{"formula": "Cs2HgS2", "sg": "I4/mmm", "xc": "SCAN", "theoretical Eg^dir [eV]": 2.462}